Calculated properties

Q: What does DFT-PBEsol give for a neutral vacant B site in Zn$_2$RbBO$_3$Br$_2$ (R32, #155) (periodic cell with 36 atoms)?
A: The total magnetization of the cell is 3 μ_B and the maximum site-projected spin moment is 0.785 μ_B.

Q: What does SCAN+rVV10 give for a Se atom occupying a Cl lattice site (site 2 of 4) in ordered Ga$_{0.5}$Al$_{0.5}$Cl$_2$ (P2$_1$/c, #14) (substituted fraction x = 1/16)?
A: The total magnetization of the cell is 1 μ_B and the maximum site-projected spin moment is 0.312 μ_B.